First-principles data

crystal, symmetry, functional, result
Hf4Cr3C2N5, R3m, PBEsol+DMFT, largest persistent d-electron local moment in the paramagnet 2.217 Bohr magnetons; largest instantaneous d-electron local moment 2.628 Bohr magnetons
tetragonal BiSnAg, "I4mm, tetragonal", DFT (PBEsol), E_f 0.0 eV per atom